monoclinic AlGa2NP2 (Cm, #8); DFT-LDA (remark: without LO-TO splitting); maximum zone-center phonon frequency (no LO-TO splitting) 686 cm^-1
NbVFe (Imma); HSE (remark: without LO-TO splitting); maximum zone-center phonon frequency (no LO-TO splitting) 418 cm^-1
tetragonal AgNiTi2 (P4mm, #99); GGA-PBEsol; frequency of the lowest Γ-point optical mode (negative values denote imaginary frequencies) 143.0 cm^-1
tetragonal CuHfTi (I4mm, #107); HSE; C13 94.90 GPa; C33 170.6 GPa; C44 73.31 GPa; Voigt-Reuss-Hill Poisson ratio ν_VRH 0.292; longitudinal wave velocity of the polycrystalline aggregate 4.643 km/s; polycrystalline shear wave velocity 2.515 km/s
Hf3TiCN3 (Amm2); HSE; V/N 11 Å³ per atom
In2Al4N3As3 (P3m1); r²SCAN; theoretical density 4.659 g/cm^3; mean NN distance 2.139 angstrom; unit-cell parameter a 3.701 angstrom; lattice parameter c 18.16 angstrom; avg. NN distance at the As site (4 neighbors) 2.397 angstrom
monoclinic Br4C6O6Ru2 (C2/m, #12); rVV10; calculated minimum vertical band gap 2.076 eV
InGaB2N4 (I-42m), +1.6% biaxial strain in the (110) plane; vdW-DF2; V/N 10 Å³ per atom
orthorhombic K2O (dipotassium oxide) (Pnma, #62); WC; calculated band-gap energy 2.3 eV
In2O3 (Pbcn), +1.5% uniaxial strain along [010], other dimensions held; r²SCAN+D4; calculated band-gap energy 1.5 eV; vs experiment: unstrained In2O3 (cubic, Ia-3): band gap 2.8 eV (direct)
TiZrS3Se (Cm); HSE06+D3(BJ); V/N 20 Å³ per atom
tetragonal Bi2MgO6 (P4_2/mnm, #136), +3% uniaxial strain along [001], other dimensions held; GGA-PBEsol (remark: without LO-TO splitting); maximum zone-center phonon frequency (no LO-TO splitting) 612 cm^-1
trigonal As2Ca2Sr (P-3m1, #164); optB88-vdW; V/N 31 Å³ per atom
A15 IrMo3, -1% uniaxial strain along [111]; TPSS; density of states within about 0.2 eV of the Fermi energy 1.134 states/eV per atom
monoclinic Au3Fe6Ir2Rh (C2/m, #12); r²SCAN; V/N 14 Å³ per atom
RbSrCO3F (P-6m2), +2% biaxial strain in the (10-10) plane, other dimensions held; r²SCAN (remark: without LO-TO splitting); maximum zone-center phonon frequency (no LO-TO splitting) 1441 cm^-1